Compound  Space group  System  Method  Remark  Result  lab value
Ni6ZnTi  No. 65  -  SOGGA  -  electronic density of states near the Fermi level (within about 0.2 eV) 1.214 states/eV per atom  -
LaPdMnGe2  I-4m2  +1% biaxial strain in the (110) plane  DFT-r2SCAN  -  electronic density of states near the Fermi level (within about 0.2 eV) 0.312 states/eV per atom; spin polarization P close to the Fermi level 11.52 %; maximum spin magnetic moment on a single atom 4.008 μ_B; E_strained − E_unstrained 1.949 meV per atom; mean in-plane stress σ∥ (positive = tensile) 1.615 GPa  -
PtRu  No. 51  -  r²SCAN+rVV10  -  electronic density of states near the Fermi level (within about 0.2 eV) 1.501 states/eV per atom; mean carrier speed at the Fermi energy 3.165 10⁵ m/s  -
Cu3Rh  No. 139  -  r²SCAN+rVV10  -  electronic density of states near the Fermi level (within about 0.2 eV) 0.591 states/eV per atom; mean carrier speed at the Fermi energy 2.302 10⁵ m/s  -
trigonal BaSi2  P-3m1  -  TPSS  -  electronic density of states near the Fermi level (within about 0.2 eV) 0.346 states/eV per atom; mean carrier speed at the Fermi energy 5.912 10⁵ m/s  -
V3NbNi4  No. 139  -  DFT-r2SCAN  -  electronic density of states near the Fermi level (within about 0.2 eV) 0.923 states/eV per atom  -
Bi2TlIn  No. 122  -  HSEsol  -  electronic density of states near the Fermi level (within about 0.2 eV) 0.068 states/eV per atom  -
GaZnAgTi  No. 47  -  DFT-PBEsol  -  electronic density of states near the Fermi level (within about 0.2 eV) 0.631 states/eV per atom; mean carrier speed at the Fermi energy 4.015 10⁵ m/s; isotropic shear modulus μ (Hill approximation) 43.63 GPa; VRH Young's modulus 116.7 GPa; orientationally averaged unscreened plasma frequency 4.490 eV; ρ0λ averaged over transport directions 11.69 10⁻¹⁶ Ω m²  -
AgPt  No. 166  keeping the PtPd lattice  HISS  -  electronic density of states near the Fermi level (within about 0.2 eV) 0.274 states/eV per atom; mean carrier speed at the Fermi energy 11.89 10⁵ m/s  -
AgRuZrMg  No. 99  keeping the MgZrRuRh lattice  DFT-HSE06  -  electronic density of states near the Fermi level (within about 0.2 eV) 0.374 states/eV per atom; mean carrier speed at the Fermi energy 5.622 10⁵ m/s  -
CuIrMg4  No. 97  -  vdW-DF3-opt2  -  electronic density of states near the Fermi level (within about 0.2 eV) 0.235 states/eV per atom  -
ZnK3F6  No. 2  (001) biaxial strain, ε = -3%  DFT-HSE06  doubtful: a missing or small moment may come from starting with too little spin, or none  electronic density of states near the Fermi level (within about 0.2 eV) 0.535 states/eV per atom  -
Ga5NAs4  No. 44  -  optB86b-vdW  -  electronic density of states near the Fermi level (within about 0.2 eV) 0.021 states/eV per atom  -
MnS2  No. 166  (0001) biaxial strain, ε = +1.2%  rVV10  -  electronic density of states near the Fermi level (within about 0.2 eV) 0.223 states/eV per atom; mean carrier speed at the Fermi energy 1.900 10⁵ m/s; spin polarization P close to the Fermi level -25.14 %; maximum spin magnetic moment on a single atom 2.881 μ_B; E_strained − E_unstrained 1.760 meV per atom; mean in-plane stress σ∥ (positive = tensile) 1.302 GPa  unstrained MnS2 (Pa-3): ordered moment 5 μB (for Mn, 4.2 K)
In2AuBaGe  No. 107  keeping the BaAuAl2Ge lattice  DFT-r2SCAN  -  electronic density of states near the Fermi level (within about 0.2 eV) 0.254 states/eV per atom; orientationally averaged unscreened plasma frequency 4.367 eV; Drude plasma frequency for light polarized in the basal plane 5.029 eV; ħω_p,c 2.572 eV; ρ0λ averaged over transport directions 21.77 10⁻¹⁶ Ω m²; ρλ figure of merit for basal-plane transport 16.83 10⁻¹⁶ Ω m²  -
TiLaO  No. 129  -  DFT-r2SCAN  -  electronic density of states near the Fermi level (within about 0.2 eV) 0.728 states/eV per atom; spin polarization P close to the Fermi level -32.20 %; maximum spin magnetic moment on a single atom 0.643 μ_B  -